compound	system	method	remark	trap energy E_T − E_V for the +2/+1 transition, with respect to the Si0.25Ge0.75 valence band [eV]	trap energy E_T − E_V for the +1/0 transition, with respect to the Si0.25Ge0.75 valence band [eV]
a regular Si-Si bond with added 2 H near the interface of SiO2 on relaxed Si0.25Ge0.75(001)	0.7 Å into the Si0.25Ge0.75 from interface 2	r²SCAN	one site in one model; one charge is only metastable; the passivant doesn't stay bonded at the defect; the defect moves or rebonds away from this site; the same calculation in HSE06 missed its lab check	-0.47	-2.81